Simulation summary

HSE06@PBE predicts that the point defect S_Se in MoSeTe [P-3m1] (sublattice concentration 1/8) has a calculated widest gap in the density of states around EF of 0.773 eV and a calculated energy gap between occupied and unoccupied states of 0.773 eV.